Simulation summary

* CoNiSi6V (#107), under biaxial strain of +1% in the (001) plane: PBE density of states within about 0.2 eV of the Fermi energy 0.334 states/eV per atom, elastic strain energy 1.878 meV per atom, avg. in-plane stress (+ = tension) 2.018 GPa
* rocksalt titanium nitride: WC density of states within about 0.2 eV of the Fermi energy 0.406 states/eV per atom, Fermi-surface average of v_F 7.278 10⁵ m/s